DFT results

solid solution of 10 mol% WS<sub>2</sub> in MoS<sub>2</sub>, Ta-doped at a level of 10^20.2 cm⁻³, grown under hydrogen (10^−2 bar, 1100 °C, anion share 0.75) and thermally annealed at 500 °C
functional: HSE06 defect energies with mass action
remark: hydrogen from H2 or its compound with the anion, whichever gives it the lower chemical potential; in holes, at the solubility limit
log10 of the doping limit per cm³: 20.78

TbMgNi<sub>2</sub>Sb<sub>2</sub> (P-4m2)
functional: r2SCAN
remark: 4f moments left out
net moment: 0.00 μB per atom

Sr<sub>2</sub>Rh<sub>3</sub>Ge (R-3m)
functional: r2SCAN
net moment: 0.00 μB per atom

Cu3Ag/Cu(111), 400 °C, 10000 Pa
functional: PBE
lowest exchange energy with the second layer: 0.57 eV
barrier of O + H: 1.25 eV
log10 of the cleaning time in seconds: -2.22